r2SCAN+rVV10 gives C₃₂H₂₂As₂N₄O₂ (P-1, no. 2) a computed band gap Eg of 2.93 eV.
r2SCAN+rVV10 gives 119Sn Mössbauer spectroscopy of Sr₂CdSnCl₈ (P2/m, no. 10) a tin isomer shift referenced to SnO₂ or CaSnO₃ of 4.38 mm/s, a quadrupolar splitting for Sn of -0.35 mm/s, a Vzz(Sn) of 4.18 ×10²¹ V/m² and an EFG asymmetry parameter η at the Sn site of 0.04.
r2SCAN+U+rVV10 predicts that Rb4MnSbCl12 (P4/mmm) has a spacing between the uppermost valence band and the next one of like spin of 0.75 eV.
r2SCAN gives Sc₃Rh₄In (R-3m, no. 166) a formation enthalpy of -1.00 eV/atom.
r2SCAN gives Hf4PtZn3 (Pmm2) (remark: metallic, and in good metals electrons carry most of the heat) a bulk-to-shear modulus ratio of 2.24, a longitudinal wave velocity of 4.15 km/s, a transverse elastic wave velocity vt of 2.20 km/s, a Debye sound velocity vD of 2.46 km/s, a ΘD of 278 K and a theoretical minimum κL of 0.69 W/m-K.
r2SCAN predicts that LaRh₆As₄ (P-6m2, no. 187) has a n(La 5d) per atom summed over filled states of 2.2, a lanthanum 5d band centre (filled states only, Fermi level at zero) of -3.51 eV, a n(La 4f) per atom summed over filled states of 0.2, a lanthanum 4f band centre (filled states only, Fermi level at zero) of -2.31 eV, a n(Rh 4d) per atom summed over filled states of 8.3 and a rhodium 4d band centre (filled states only, Fermi level at zero) of -2.96 eV.
r2SCAN+rVV10 predicts that La4RuSeS2 (P2/m) has a CIELAB lightness of 65, a CIELAB a* of -5, a b* of -2 and a colour coordinate C* (CIELAB) of 6.
r2SCAN predicts that Y2WRu5B2 (P4/mbm) has a Vzz(Y) of 11.5 ×10²¹ V/m², an EFG asymmetry parameter η at the Y site of 0.40, a Vzz(W) of -6.28 ×10²¹ V/m², an EFG asymmetry parameter η at the W site of 0.00, a Vzz(B) of -0.10 ×10²¹ V/m² and an EFG asymmetry parameter η at the B site of 0.48.